{"compound": "Pt4CoMn3", "space_group": "C2/m, no. 12", "method": "PET-OMat-S (machine-learned potential)", "remark": "not the ground state", "G_VRH [GPa]": 74.95, "modulus of elasticity (Hill average) [GPa]": 191.7, "Poisson's ratio νH in the Hill approximation": 0.279, "longitudinal sound speed in the polycrystalline material [km/s]": 4.118, "polycrystalline shear wave velocity [km/s]": 2.280, "Debye temperature from elastic wave velocities [K]": 310.4}
{"compound": "AlZnBa2", "space_group": "Imm2, no. 44", "system": "under biaxial strain of -2.25% in the (100) plane", "method": "r2SCAN", "mean atomic volume [Å³/atom]": 32}
{"compound": "Al4IrCo2", "space_group": "R-3m, no. 166", "method": "PBEsol", "mean atomic volume [Å³/atom]": 13}
{"compound": "LaNa3Se3", "space_group": "R-3", "method": "PET-OMAD-S (machine-learned potential)", "lowest optical phonon frequency at Γ (imaginary shown as negative) [1/cm]": 39.67}
{"compound": "GaMgSiN3", "space_group": "Cc, no. 9", "system": "under biaxial strain of +2% in the (001) plane", "method": "PBEsol", "calculated smallest valence-to-conduction band gap at the same k-point [eV]": 3.288}
{"compound": "Ge3SnSe2Te2", "space_group": "P4mm, no. 99", "system": "-0.8% strain applied along the [110] axis", "method": "PBEsol", "mean atomic volume [Å³/atom]": 25}
{"compound": "Sn3NO4F3", "space_group": "R3", "method": "PBEsol", "heat of formation [eV/atom]": -1.4}
{"compound": "Ta4V2C3N3", "space_group": "P3m1, no. 156", "method": "r2SCAN+rVV10", "calculated band-gap energy [eV]": 0.0}